DFT results

compound, space group, case, theory, result
BiAg₂Ni₃, P6̄m2, -, r²SCAN, N(E) within ~0.2 eV of EF 0.812 states/eV per atom
NbTi₂Ge₂Si₄, C222, -, r²SCAN, N(E) within ~0.2 eV of EF 0.293 states/eV per atom
MnHf₃O, Pm3̄m, -, PBEsol, N(E) within ~0.2 eV of EF 0.622 states/eV per atom; spin polarisation of the electronic states near the Fermi level -14.47 %; Hill-averaged shear modulus GH 84.46 GPa; Young's modulus (Voigt–Reuss–Hill average) 214.4 GPa; elastic constant C11 287.0 GPa; elastic constant C12 88.52 GPa
GeHgSeTe, P6̄m2, -, optB88-vdW, N(E) within ~0.2 eV of EF 0.067 states/eV per atom
YAsTe, P4/nmm, -, LDA, N(E) within ~0.2 eV of EF 0.352 states/eV per atom
ordered Ge₀.₇₅Sn₀.₂₅, P4̄m2, -, r2SCAN+SOC, N(E) within ~0.2 eV of EF 0.031 states/eV per atom
ordered Ga₀.₅Al₀.₅O, R3̄m, "+2.4% uniaxial strain along [1-100], other dimensions held", AM05, N(E) within ~0.2 eV of EF 0.032 states/eV per atom; strain energy per atom 5.512 meV/atom; uniaxial stress (tension positive) 7.204 GPa
Ge, I4/mmm, -, LDA, N(E) within ~0.2 eV of EF 0.452 states/eV per atom; Fermi-surface average of vF 16.12 10⁵ m/s
Hf2AlC MAX phase, P63/mmc, -, r2SCAN+SOC, N(E) within ~0.2 eV of EF 0.284 states/eV per atom
SnZnAu₂Te₄, I4̄2m, on the lattice of Ag2ZnSnTe4, optB88-vdW, N(E) within ~0.2 eV of EF 0.206 states/eV per atom
PbCu₂Y, Fm3̄m, -, LDA, N(E) within ~0.2 eV of EF 0.316 states/eV per atom; Fermi-surface average of vF 8.828 10⁵ m/s; Hill-averaged shear modulus GH 34.26 GPa; Young's modulus (Voigt–Reuss–Hill average) 91.78 GPa; elastic constant C11 126.7 GPa; elastic constant C12 79.52 GPa
MoTiGe, Pmm2, -, HSE06, N(E) within ~0.2 eV of EF 0.297 states/eV per atom